Computed values

When the Zn(Zr) defect in monoclinic ZrO₂ (space group #14) (charge -1, spin 1/2, about C1 symmetry, nucleus: O with 3 Zr at 2.07 to 2.18 Å, 2.39 Å from the atom with the most spin) is calculated with DD-PBE0 on HSE06 geometries (remark: this charge is never the stable one), the a_iso(¹⁷O) is -29.6 MHz, the anisotropic part b of the ¹⁷O hyperfine interaction (A∥ = a_iso + 2b) is -28.9 MHz, the ¹⁷O quadrupole coupling constant is -2.38 MHz and the local spin population from Voronoi analysis is 0.173 electrons.
We ran DD-PBE0 on HSE06 geometries on Sr on Hf's site next to Ta on Hf's site in HfO2 (space group Pca21) (charge -2, spin 1/2, about C1 symmetry, nucleus: O with 1 Ta at 2.05 Å and 2 Hf at 2.12 to 2.16 Å, 2.05 Å from the atom with the most spin) (remark: the electron may be partly the host's own) and found that its a_iso(¹⁷O) is 3.53 MHz, its anisotropic part b of the ¹⁷O hyperfine interaction (A∥ = a_iso + 2b) is -4.13 MHz, its ¹⁷O quadrupole coupling constant is 2.55 MHz and its local spin population from Voronoi analysis is 0.043 electrons.
When a C(Al)-Ge(Al) pair in sapphire (Al₂O₃) (charge +1, spin 1/2, about C3 symmetry, nucleus: O with 1 C at 1.39 Å and 3 Al at 1.97 to 2.16 Å, 1.39 Å from the atom with the most spin, mean of 3 alike) is calculated with PBEsol on HSE06 geometries, the a_iso(¹⁷O) is -11.0 MHz, the anisotropic part b of the ¹⁷O hyperfine interaction (A∥ = a_iso + 2b) is -13.4 MHz, the ¹⁷O quadrupole coupling constant is -8.51 MHz and the local spin population from Voronoi analysis is 0.074 electrons.